DD-r2SCAN predicts that S_{O} in monoclinic HfO2 (P21/c) (O site type: 3 × Hf at mean 2.08 Å, spin polarization 1 μB at q = +3 and 0 μB at q = +2) (remark: it has rearranged away from the named sites; one charge is never the lowest (negative U); such values missed their lab check) has an emission width at 0 K (electron capture at charge +3) of 0.44 eV.
HISS predicts that the Cl_{C}–V_{C} center in 4H-SiC (P63mc) (h-site C next to h-site C, N↑ − N↓ equivalent to 1 μB with defect charge 0 and 0 μB with defect charge -1) (remark: such values missed their lab check) has an emission width at 0 K (hole capture at charge -1) of 0.53 eV.